First-principles data

| Crystal | Space group | System | Method | Remark | Result |
|---|---|---|---|---|---|
| zincblende boron phosphide (110) | F-43m, No. 216 | thickness t = 11.2 Å | r²SCAN | - | ionization potential 5.7 eV |
| Co-Cu-Al compound CoCuAl | F-43m, No. 216 | (110) surface plane, thickness t = 3.9 Å | optB86b-vdW | - | density of states within about 0.2 eV of the Fermi energy 1.012 states/eV per atom |
| ordered Ta0.5Nb0.5C | P-6m2, No. 187 | - | PET-OMat-S (machine-learned potential) | - | B_0 286 GPa |
| ordered Sc0.25In0.5Al0.25N | P2/m, No. 10 | - | GGA-PBEsol | - | m_h* (harmonic average over directions) 0.450 m₀; Hill shear modulus 117.7 GPa; polycrystalline Young's modulus (Hill) 295.9 GPa; Poisson's ratio from the Hill-averaged bulk and shear moduli 0.257; longitudinal wave velocity of the polycrystalline aggregate 7.373 km/s; aggregate shear-wave velocity V_S 4.216 km/s |
| NiPtGeSi | Pm, No. 6 | Ni_Ge× (8-fold site), 32-atom simulation cell | GGA-PBE | - | average outward breathing displacement of the defect's nearest neighbours -0.040 angstrom; greatest distance moved by any host atom 0.287 angstrom |
| ordered PbSe0.125S0.875 | - | two-dimensional structure | GGA-PBEsol | - | m_h* (harmonic average over directions) 0.151 m₀ |
| Ba3GeO5 | I4/mcm, No. 140 | V_Ba× (10-fold site), 36-atom host supercell, chemical potentials taken from the elemental phases | r²SCAN | doubtful: it includes the strain energy of another functional's geometry | ΔE_f 8.1 eV |
| ZrSiC2 (11-20) | P3m1, No. 156 | thickness t = 6.6 Å | GGA-PBEsol | doubtful: the cells may differ in a second way, such as a distortion that only some of them made, so their differences needn't come from the stated change | ionization potential 3.7 eV |
| ordered Ba0.75Sr0.25Cl2 | Pm-3m, No. 221 | - | LDA | - | longitudinal wave velocity of the polycrystalline aggregate 4.092 km/s; aggregate shear-wave velocity V_S 1.988 km/s; elastic Debye temperature θ_D 215.7 K |
| In3P2Sb (100) | Imm2, No. 44 | thickness t = 8.7 Å | PET-OMat-S (machine-learned potential) | - | surface formation energy 0.4 J m⁻² |
| chromium manganese oxide (CrMnO4) | Cmmm, No. 65 | Mn_Cr×, 24-atom host supercell, chemical potentials taken from the elemental phases | GGA-PBEsol | doubtful: it includes the strain energy of another functional's geometry | ΔE_f 0.6 eV |
| ordered Sb2Se1.5Te1.5 | Pm, No. 6 | two-dimensional structure, 1-layer-thick film | r²SCAN | doubtful | ionization potential 5.6 eV |